DFT results

At the DFT-r2SCAN level, an In atom (with a share of the trapped electrons; neighbours O at 2.10, 2.14, 2.33 and 2.48 Å; nearest metal Zn at 2.66 Å; 2.98 Å from the defect) at interstitial H (charge -1; as a hydroxyl; nearest metals Zn at 2.5 Å, In at 2.6 Å, Zn at 2.6 Å, In at 3.0 Å and Zn at 3.0 Å) in low-density a-InGaZnO4 (ρ = 4.75 g/cm³) (remark: a learned potential made the glass; it may ionize in a larger cell; metals trap two of the electrons, and in HSE06 such forms are almost never as stable as charge +1) shows a s-electron gain inside the atomic sphere vs. the same atom with no defect of 0.21.

At the DFT-r2SCAN level, an In atom (with a share of the trapped electrons; neighbours O at 2.18, 2.20, 2.22 and 2.23 Å; nearest metal In at 3.09 Å; 2.04 Å from the defect) at an O vacancy (charge 0; the missing O was bonded to 3 In and 1 Zn; nearest metals In at 1.8 Å, In at 2.0 Å, Zn at 2.1 Å, In at 2.6 Å and Ga at 3.3 Å) in amorphous In-Ga-Zn oxide (In:Ga:Zn = 2:1:1) (remark: a learned potential made the glass) shows a s-electron gain inside the atomic sphere vs. the same atom with no defect of 0.10.

At the DFT-r2SCAN level, a Ga atom (with a share of the trapped electrons; neighbours O at 1.84, 1.94 and 2.07 Å; nearest metal Ga at 2.45 Å; 1.44 Å from the defect) at an O vacancy (charge 0; the missing O was bonded to 1 In and 2 Ga; nearest metals Ga at 1.4 Å, Ga at 1.6 Å, In at 2.6 Å, In at 3.8 Å and In at 3.9 Å) in amorphous ternary oxide containing indium and gallium in a mole ratio of 1 to 1 (remark: a learned potential made the glass) shows a s-electron gain inside the atomic sphere vs. the same atom with no defect of 0.15.